DFT results

Formula	Space group	Case	Functional	Remark	Result
outward H diffusion at Rh(100)	-	at 15.5 H nm⁻² (9 in the cell), for the most weakly bound atom with the others left on the surface: lowest-energy site down to 2.15 Å → lowest-energy surface site, tunneling ignored	rev-vdW-DF2 + harmonic transition-state theory	not checked against measurements	log₁₀ rate constant (s⁻¹) at 200 °C 9.6; log₁₀ rate constant (s⁻¹) at 300 °C 10.1; log₁₀ rate constant (s⁻¹) at 400 °C 10.5
aqueous-phase scission of the aluminum–antimony bond in AlCl2(H2O)-SbH2 (a molecular model for AlSb) by HF	-	3 additional explicit water molecules, 1 M etchant, pathway in which the metal first binds the incoming group	PBE0-D3(BJ)/SMD//B3LYP-D4	this method missed its lab check; the metal has fewer neighbors than in many solids, so may react far more easily than its film; the metal may hold too few waters; ωB97M-V's barriers on metals are below measured ones	effective activation Gibbs energy at 25 °C (maximum rise above the lowest preceding minimum, reactants included) 53.7 kJ mol⁻¹; log10 of the reaction rate per bond in 1/s from the Eyring equation at 25 °C with 1 M etchant 3.4
NH2NH* on dmpd-precovered Ru(10-15) (1.2 dmpd/nm²)	-	1.69 nm² cell, dmpd: 2,4-dimethylpentadienyl	RPBE//rev-vdW-DF2	the same calculation in rev-vdW-DF2 missed its lab check on clean surfaces; the clean surface was searched harder than the layer; the clean surface's cell may differ in width	coverage-induced change in adsorption energy from the clean surface (positive if weaker) 0.29 eV
clean GaAs(001)-c(4×4)β	-	reaction Sb2(g) → Sb2* (adsorption of a growth species), 1.28 nm² cell	rev-vdW-DF2//r2SCAN+rVV10	not checked against measurements; a bond of the slab itself opens; includes a rearrangement of the surface	adsorption energy (negative values indicate binding) -1.70 eV
W	Im-3m, #229	Mg randomly substituted for W, 3.0 for every 100 atomic sites of the perfect crystal	PBEsol	-	typical Mg–Mg NN distance 5.35 angstrom; typical nearest-neighbor distance from Mg to W 2.75 angstrom; typical W–W NN distance 2.70 angstrom
gas-phase reaction [Y(NMe2)3]2 → 2 Y(NMe2)3	-	-	a collision-limit estimate on r2SCAN-D4//PBE0-D3(BJ)	not checked against measurements	upper-limit estimate of log10(k∞ / s⁻¹) at T = 200 °C -7.6; upper-limit estimate of log10(k∞ / s⁻¹) at T = 300 °C -3.0; upper-limit estimate of log10(k∞ / s⁻¹) at T = 400 °C 0.3
interstitial molecular O2 in amorphous indium gallium oxide (In:Ga = 1:5)	-	mean across sites adjacent to voids	HSE06 (relaxed in HSE06)	a learned potential made the glass; not checked against measurements; only 4 of 8 sites gave a value; it may sooner change its charge at most sites; a lower hop is often missed; one hop doesn't show how mobile it is; the sites that gave a value needn't be typical	lowest single-jump migration energy Em of O2 (charge 0) 2.05 eV
As-doped In2O3 (Ia-3, 9.5×10²⁰ cm⁻³, 3.12% of In sites substituted)	-	periodic supercell, dopant charge state q = 0, site next to 6 O, undoped r2SCAN cell parameters, site point group 1, SOC not included	r2SCAN	not checked against measurements; another form is close in energy, and other methods may prefer it	change in energy with doping of the lowest level arising from valence band edge splitting -0.299 eV; SW of the lowest VBM sublevel 9 %; valence band edge shift due to doping (second split component from the bottom) -0.114 eV; spectral weight of the second-lowest VBM-derived level 21 %; doping-induced energy shift of the 3rd-lowest sublevel of the split valence band edge 0.057 eV; spectral weight of the third-lowest component of the split valence band edge 60 %
Ti(NMe2)4 adsorbed on fluorinated rutile TiO2(110), with 5.2 terminal F and 5.2 bridging F per nm²	-	molecularly adsorbed at 0.87 per nm²	r2SCAN+rVV10	the gap nearly closes, so it's sensitive to the cell and method; the surface is metastable, as it has a lower form; at best metastable, as a reacted form is lower in r2SCAN+rVV10	Q_Bader(adsorbate), net 0.97 e; VL shift upon adsorption -2.60 eV; absolute net spin population of the adsorbate from Hirshfeld analysis 0.99 Bohr magnetons
beta-Si3N4	-	K atom occupying a Si lattice site	HSE06	the host's gap may be too narrow	transition level ε(+1/0) measured from the VBM 0.67 eV; transition level ε(+1/0) measured down from the CBM 5.10 eV; transition level ε(0/−1) measured from the VBM 1.22 eV; transition level ε(0/−1) measured down from the CBM 4.55 eV; transition level ε(−1/−2) measured from the VBM 1.67 eV; transition level ε(−1/−2) measured down from the CBM 4.09 eV
α-cristobalite SiO2(101) with single silanols (one OH per surface Si) at 4.9 per nm²	-	reaction O-Mn(iPr-amd)* + H2S → O-Mn(SH)* + HiPr-amd (co-reactant's ligand exchange; following O-H* + Mn(iPr-amd)2 → O-Mn(iPr-amd)* + HiPr-amd; the grafted Mn is bonded to one O and one OH of the surface; iPr-amd = N,N'-diisopropylacetamidinato), 1.63 nm² slab cell	rev-vdW-DF2//r2SCAN+rVV10	r2SCAN+rVV10 missed its lab check on barriers; a barrierless path may exist; a lower path may exist	Ea (relative to the adsorbed state) 0.22 eV; relative energy of the transition state (zero = separated reactants) -0.21 eV; reverse reaction barrier relative to the adsorbed product state 1.15 eV; overall activation energy, largest rise from any state to a later one, with desorption included 1.72 eV
outward diffusion of H at the Cu(100) surface	-	the most weakly bound atom of an adsorbed layer of 15.4 H atoms/nm² (9 per cell), with the others left on the surface, from its most stable site 2.15 to 4.3 Å deep to that up to 2.15 Å deep	r2SCAN+rVV10 on rescaled rev-vdW-DF2 geometries	not checked against measurements; metastable, as a structure with another adatom moved lies lower; the saddle leads to a state with another adatom moved	overall classical barrier height (ZPE excluded) 0.29 eV
ZrO2 (monoclinic, P21/c)	-	lattice-matched to the polar phase's (011) plane under +3% biaxial strain, in its own preferred orientation by energy	r2SCAN	not checked against measurements	ΔE vs. polar Pca21 film -14.6 meV per formula unit
Cu_2 on Si(100)-(2×1) fully terminated by Cl at one Cl per dimer atom	-	most stable 3D or vertical isomer	r2SCAN+rVV10	an atom lies within the surface	total Bader charge of the cluster 0.08 e; cluster–support adhesion energy, E_adh (gas-phase cluster fixed in the adsorbed geometry as reference, positive for binding) 3.00 eV
the reaction HCOOH* + Cl* → HCOO* + HCl* on Mo(321) precovered with 7.2 Cl per nm²	-	1.11 nm² cell	rev-vdW-DF2	this method missed its lab check on clean surfaces' barriers; the layer rearranges into a higher form than its reference, and a lower one may exist; the barrier may be too high, as the path starts above the reactants' lowest state	ΔE‡ from the separately adsorbed reactants 1.77 eV
CdTe	-	Pd atom occupying a Cd lattice site, total magnetization (μB): 2 for q = 0, 1 for q = -1	r2SCAN	such values missed their lab check	Franck–Condon relaxation energy in charge state 0 after a vertical transition from charge state -1 0.16 eV; HR factor, q = 0, starting at the q = -1 geometry 20; effective vibrational energy ħΩ of the charge 0 state along the 0/-1 configuration coordinate 6 meV; Franck–Condon relaxation energy in charge state -1 after a vertical transition from charge state 0 0.16 eV; HR factor, q = -1, starting at the q = 0 geometry 20; effective vibrational energy ħΩ of the charge -1 state along the 0/-1 configuration coordinate 7 meV